Crystal; Space group; Case; Functional; Remark; Surface energy σ [J m⁻²]
Nb4W5; I4/mmm; (110) surface; DFT-r2SCAN; -; 2.74
ThWSi2; Pnma; (210) surface; DFT (LDA); -; 1.76
SrMnGe2O6; C2/c; (010) surface; DFT-r2SCAN; -; 0.81
Hf6CN; P-31c, trigonal; (0001) surface plane; DFT-r2SCAN; -; 2.26
Cs10As2S8ICl3; Cm; (001) surface; DFT-r2SCAN; -; 0.11
SnTa; Immm, orthorhombic; (011) surface plane; DFT-r2SCAN; -; 0.59
Ga4NiY; Cmcm, orthorhombic; (112) surface plane, nonmagnetic calculation; DFT-r2SCAN; -; 1.07
Ga3O3N; Imm2, orthorhombic; (100) surface plane; DFT-r2SCAN; -; 1.55
SnSc3C; Pm-3m, cubic; (310) surface plane; r2SCAN+rVV10; -; 1.88
Sc2Se3; Fddd; (001) surface; DFT-r2SCAN; -; 0.48
AuTi5N4; P63/mmc; (0001) surface; DFT-PBEsol; -; 1.96
Ga3Zr5C; P6_3/mcm, hexagonal; (21-32) surface plane; DFT-r2SCAN; -; 1.96
LTON; I2_12_12_1, orthorhombic; (101) surface plane; DFT-r2SCAN; -; 1.48
Sc3BiTe2; Cmcm, orthorhombic; (100) surface plane; r2SCAN+rVV10; -; 0.92
In2Hf4N3; P-3m1; (0001) surface; DFT-r2SCAN; -; 0.67
Sc2Au2Sn; P4/mbm; (111) surface; r2SCAN+rVV10; -; 1.43
NiBaTeO6; P312, trigonal; (2-1-12) surface plane, nonmagnetic calculation; r2SCAN+U; may be polar; 0.89
SrMg3SiN4; I41/a; (112) surface; DFT-r2SCAN; -; 1.79
PdTi2N; P6_3/mmc, hexagonal; (0001) surface plane; DFT-r2SCAN; -; 1.92
Al18Ni9Mn8Cr; C2/m, monoclinic; (11-1) surface plane; DFT-r2SCAN; -; 1.67
calcium tetraboride; P4/mbm, tetragonal; (221) surface plane; DFT (LDA); -; 2.16
NbMg2N3; C2/c, monoclinic; (20-1) surface plane; DFT-r2SCAN; -; 1.00
BiCuOSe; P4/nmm; (101) surface; DFT-r2SCAN; -; 0.48
Ga3Hf10Sb3; Fmm2, orthorhombic; (011) surface plane; DFT-r2SCAN; -; 1.71
α-tetraphosphorus trisulfide; -; (001) surface plane; r2SCAN+rVV10; -; 0.15
Sn16Cd8Be8AsP31; P1, triclinic; (101) surface plane; DFT-r2SCAN; -; 0.83
BiBaBS4; C2/m, monoclinic; (20-1) surface plane; r2SCAN+rVV10; -; 0.31
AlZn2O2N; Cc, monoclinic; (33-1) surface plane; DFT-r2SCAN; -; 1.69
Hg2TeS; Pna2_1, orthorhombic; (120) surface plane; r2SCAN+rVV10; -; 0.26
Ti2Sc2O7; C2/m, monoclinic; (20-1) surface plane; DFT-r2SCAN; -; 1.10
PdMgCa; Pnma, orthorhombic; (210) surface plane; r2SCAN+rVV10; -; 0.96
CoNbSi; Pnma, orthorhombic; (210) surface plane, nonmagnetic calculation; DFT-r2SCAN; -; 2.68